Simulation summary

We ran r²SCAN on CuS [P3m1, trigonal] and found that its mass per unit volume is 4.597 g/cm³, its average nearest-neighbor distance ⟨dNN⟩ is 2.236 Å, its unit-cell parameter a is 3.635 Å, its c lattice constant is 24.15 Å and its avg. NN distance at the Cu site (4 neighbors) is 2.239 Å. As measured, CuS (P63/mmc) has a density of 4.64 g/cm³ (298 K).
When Al3In3N3P2As [P1, triclinic] is calculated with GGA-PBEsol, the density of states N(E) averaged over approximately EF ± 0.4 eV is 0.053 states/eV per atom.
When CdPb4Te5 [I4/mmm] is calculated with GFN1-xTB (tight binding), the bulk elastic modulus is 80 GPa.
When Ga6AlN3As4 [Imm2, orthorhombic] is calculated with GGA-PBEsol, the volume is 17.2 A^3/atom.
We ran EAM (force field) on TiCoNiAl [P42/mmc, tetragonal] and found that its volume is 13.9 A^3/atom.
We ran SCAN on Ga2ScB3N6 [P-62m, hexagonal] (remark: doubtful) and found that its hole effective mass (harmonic mean over directions) is 1.016 m_0.
We ran LAK on FeS [P63/mmc, hexagonal] (remark: doubtful) and found that its average band velocity magnitude at EF is 1.876 10⁵ m/s.
We ran rVV10 on C20H16Cl4Cu4P4 [P-1, triclinic] (remark: doubtful) and found that its me* is 3.28 m_0.
We ran PET-OMat-S (machine-learned potential) on MnFePdNi9 [P4mm, tetragonal] and found that its volume is 11.4 A^3/atom.
We ran PET-OMat-S+D3(BJ) (machine-learned potential) on In4Al2SbAs5 [P3m1, trigonal] and found that its bulk elastic modulus is 55 GPa.
We ran HSE06+D3(BJ) on HfTiVSe6 [Cm, monoclinic] (+3% strain applied along the [010] axis) and found that its highest spin magnetic moment among all atomic sites is 1.739 Bohr magnetons.
When delafossite CuGaO2 (sheared by +1.12% between the [1-100] and [0001] axes) is calculated with SOGGA11, the energy difference ΔE with respect to the unstrained lattice is 0.191 meV per atom and the σ_shear is 0.428 GPa.
We ran rVV10 on TiWS2Se2 [P-3m1, trigonal] and found that its ΔEf is -0.89 eV per atom.
We ran HSE on K2Au [P6/mmm, hexagonal] and found that its volume is 35.9 A^3/atom.
We ran MEAM (force field) on WNi7 [Fm-3m] and found that its volume is 11.4 A^3/atom.
When Ti3NbN [Pm-3m] is calculated with RPA@r2SCAN, the ΔEf is -0.72 eV per atom.